Calculated properties

Mn3Pb2V3 in P-6m2, No. 187
functional: GGA-PBE
remark: doubtful: it includes the strain energy of another functional's geometry
formation enthalpy: 0.28 eV/atom

MoSe8Ti2W in P-6m2, No. 187, SL with (m, n) = (2, 2)
functional: rev-vdW-DF2
electronic DOS in a window of about ±0.4 eV centered on the Fermi energy: 0.325 states/eV per atom

Cd2HgS2Se2Zn in P3m1, No. 156, SL with (m, n) = (3, 3)
functional: AM05
cell volume per atom: 25.9 A^3/atom

ZrNbN2 in C2/m
functional: r²SCAN
mean Nb–neighbor distance (6 nearest neighbors): 2.230 Å